tetragonal Ca<sub>5</sub>Mg<sub>4</sub>Ag (P4/mmm)
functional: DFT-r2SCAN
electronic DOS at the Fermi energy: 0.77 per eV per atom

tetragonal La<sub>2</sub>MgNi<sub>4</sub>Ge<sub>3</sub> (P-4m2)
functional: DFT-r2SCAN
electronic DOS at the Fermi energy: 0.56 per eV per atom

MnPt2Cu6 (C2/m)
functional: DFT-r2SCAN
electronic DOS at the Fermi energy: 0.32 per eV per atom

Pd5ZnSe (P4/mmm)
functional: DFT-r2SCAN
electronic DOS at the Fermi energy: 0.26 per eV per atom

monoclinic La<sub>6</sub>As<sub>5</sub>F (C2/m)
functional: r2SCAN+rVV10
electronic DOS at the Fermi energy: 0.32 per eV per atom

tetragonal HfRhPtAl (I-4m2)
functional: DFT-r2SCAN
electronic DOS at the Fermi energy: 0.16 per eV per atom

monoclinic Sc<sub>2</sub>HfP<sub>3</sub> (C2/m)
functional: DFT-r2SCAN
electronic DOS at the Fermi energy: 0.25 per eV per atom

BaSr3Ir (Pmn21)
functional: r2SCAN+rVV10
electronic DOS at the Fermi energy: 0.65 per eV per atom